First-principles data

According to rev-vdW-DF2//r2SCAN+rVV10, the reaction O-H* + Ni(dmap)2 → O-Ni(dmap)* + Hdmap (Ni(dmap)2 = bis(1-dimethylamino-2-propoxo)nickel) at a full inhibitor layer of (dimethylamino)trimethylsilane (bound by SiMe3(NMe2) + H* → SiC3H9* + C2H7N; 0.7 per nm²) on methylated a-SiO2 representing SiOCH, with surface densities of 2.8 nm⁻² for Si-CH3 and 1.4 nm⁻² for OH (1.45 nm² cell) (remark: not checked against measurements; one patch of a glass that a learned potential made; the slab may have a lower form) has a reaction energy from the separated reactants to the adsorbed products of 0.09 eV and a reaction energy between isolated reactants and isolated products of 1.19 eV. At the optB88-vdW//r2SCAN+rVV10 level, tricarbonyl(trimethylenemethane)ruthenium adsorbed on a full inhibitor layer of phenylphosphonic acid (bound by PhPO3H2 → PC6H6O3* + ½ H2; 4.5 per nm²) on bare TiN(100) (1.78 nm² cell) (remark: not checked against measurements; its electronic state is in doubt) shows an energy change on adsorption of the intact molecule (negative if bound) of -0.53 eV. According to optB88-vdW//r2SCAN+rVV10, the reaction O-H* + HfCl4 → O-HfCl3* + HCl at a full inhibitor layer of (dimethylamino)trimethylsilane (bound by SiMe3(NMe2) + H* → SiC3H9* + C2H7N; 3.1 per nm²), less one molecule per cell, on hydroxylated monoclinic HfO2(-111) surface with 2.3 terminal and 2.3 bridging OH groups per nm² (1.31 nm² cell) (remark: not checked against measurements; the reference layer relaxed to a lower form) has a reaction energy between isolated reactants and isolated products of -1.32 eV. According to transition-state theory on r2SCAN+rVV10, (1-ethyl-1,4-cyclohexadiene)(ethylbenzene)ruthenium adsorbed on a full inhibitor layer of acetylacetone (enol) (bound by Hacac → C5H7O2* + ½ H2; 2.7 per nm²) on pristine Cu(111) (1.48 nm² cell) (remark: not checked against measurements; with estimated vibrations) has a lg(k_des/s⁻¹), molecular desorption, T = 150 °C of 12.1. According to r2SCAN+rVV10, tetrakis(dimethylamido)hafnium adsorbed on a full inhibitor layer of benzoic acid (bound by PhCOOH → C7H5O2* + ½ H2; 2.0 per nm²), less one molecule per cell, on pristine W(110) (1.48 nm² cell) (remark: not checked against measurements) has an energy change on adsorption of the intact molecule (negative if bound) of -2.30 eV. According to r2SCAN+rVV10, the reaction imidazole → N2C3H3* + H* (by N-H scission) on pristine Ru(0001) (1.01 nm² cell) (remark: not checked against measurements) has a reaction energy from the separated reactants to the adsorbed products of -2.39 eV.